LaFe2Si2C (space group #139) by DFT-PBEsol -> magnetization M 0.00 μ_B/atom
TlHo3(AsO4)4 (space group #59) by r²SCAN+rVV10 (remark: 4f moments left out) -> magnetization M 0.00 μ_B/atom
chalcopyrite MgSnAs2 (space group I-42d) by r²SCAN+rVV10 -> magnetization M 0.00 μ_B/atom
Hf3Sn2CN (space group #11) by DFT-r2SCAN -> magnetization M 0.00 μ_B/atom
Sn13Ge4 (space group Fd-3m) by DFT-r2SCAN -> magnetization M 0.00 μ_B/atom
Cs2Rb2BaSrTh2O8 (space group C2/m) by DFT-r2SCAN -> magnetization M 0.00 μ_B/atom
BaTi6O12 (barium titanium oxide) (space group #87) by r²SCAN+U (remark: the magnetic order is undecided) -> magnetization M 0.11 μ_B/atom
LiPtRhO4 (lithium platinum rhodium oxide) (space group #74) by DFT-r2SCAN -> magnetization M 0.00 μ_B/atom
intermetallic Cu9Al (space group #59) by DFT-r2SCAN -> magnetization M 0.00 μ_B/atom
Be6HgH12 (beryllium mercury hydride) (space group #148) by DFT-r2SCAN -> magnetization M 0.00 μ_B/atom
Ba2LuAgO3Te (space group #129) by SCAN -> magnetization M 0.00 μ_B/atom
InGa7As8 (indium gallium arsenide) (space group #216) by r²SCAN+rVV10 -> magnetization M 0.00 μ_B/atom
KZr2O2N (space group P-3m1) by DFT-PBEsol -> magnetization M 0.00 μ_B/atom
Mg2Zn2As2Te (space group #166) by HSE06+D3 -> magnetization M 0.00 μ_B/atom
RbSc3Zr2N6 (rubidium scandium zirconium nitride) (space group #164) by DFT-r2SCAN -> magnetization M 0.00 μ_B/atom
IrCuGe2 (space group Pmc21) by DFT-r2SCAN -> magnetization M 0.00 μ_B/atom
HfFe6Si6 (hafnium iron silicide) (space group #71) by DFT-r2SCAN -> magnetization M 0.00 μ_B/atom
VF4 (vanadium tetrafluoride) (space group #53) by r²SCAN+U+rVV10 -> magnetization M 0.00 μ_B/atom
NiCu8Ge3 (nickel copper germanide) (space group #173) by DFT-r2SCAN -> magnetization M 0.00 μ_B/atom
LaIrPO (space group #129) by DFT-r2SCAN -> magnetization M 0.00 μ_B/atom
intermetallic Pt3Au (space group #166) by DFT-r2SCAN -> magnetization M 0.00 μ_B/atom
Na2CuSb (sodium copper antimonide) (space group #194) by rev-vdW-DF2 -> magnetization M 0.00 μ_B/atom
SbAs7O20 (space group P1) by DFT-r2SCAN -> magnetization M 0.00 μ_B/atom
π-lutetium borate by r²SCAN0 -> magnetization M 0.00 μ_B/atom
CdAlSbSe (space group #160) by HSE06+D3 -> magnetization M 0.00 μ_B/atom
Si6P2S9 (space group #215) by DFT-HSE06 -> magnetization M 0.00 μ_B/atom
Sc4Co7Ge (scandium cobalt germanide) (space group #164) by DFT-r2SCAN -> magnetization M 0.75 μ_B/atom
Sc3Sb2N2 (space group P-3m1) by DFT-r2SCAN -> magnetization M 0.00 μ_B/atom
K2Au3Si4O8 (space group #191) by DFT-r2SCAN -> magnetization M 0.00 μ_B/atom
intermetallic NbRh (space group #51) by DFT-r2SCAN -> magnetization M 0.00 μ_B/atom
Y7HfB16 (yttrium hafnium boride) (space group #191) by DFT-r2SCAN -> magnetization M 0.00 μ_B/atom
Li6Ba8Mg2NF23 (space group I4/mmm) by DFT-r2SCAN -> magnetization M 0.00 μ_B/atom